First-principles data

DFT (r2SCAN) gives a-W–Si (65 at.% W and 35 at.% Si) (remark: a learned potential made the glass; not converged) a S(300 K) of -2.6 μV K⁻¹.

DFT (r2SCAN) gives a-Zr–Ti–Si (75 at.% Zr, 18 at.% Ti and 7 at.% Si) (remark: a learned potential made the glass; some cells are partly ordered; not converged) a S(300 K) of 1.7 μV K⁻¹.

DFT (r2SCAN) gives a-W–Y–Pd–Al (51 at.% W, 20 at.% Y, 17 at.% Pd and 12 at.% Al) (remark: a learned potential made the glass; the alloy has partly unmixed; not converged) a S(300 K) of 1.9 μV K⁻¹.

DFT (r2SCAN) predicts that melt-quenched amorphous Zr–Mo–N (50 at.% Zr, 38 at.% Mo and 12 at.% N) (remark: a learned potential made the glass; some cells are partly ordered; not converged) has a S(300 K) of 0.2 μV K⁻¹.

DFT (r2SCAN) gives a-Ni–Ta–P (56 at.% Ni, 28 at.% Ta and 16 at.% P) (remark: a learned potential made the glass; not converged) a S(300 K) of 2.5 μV K⁻¹.

DFT (r2SCAN) gives a-W–Hf–Ni (51 at.% W, 39 at.% Hf and 10 at.% Ni) (remark: a learned potential made the glass; some cells are partly ordered; not converged) a S(300 K) of 3.8 μV K⁻¹.

DFT (r2SCAN) gives amorphous Mo79Ge21 (remark: a learned potential made the glass; some cells are partly ordered; not converged) a S(300 K) of -0.5 μV K⁻¹.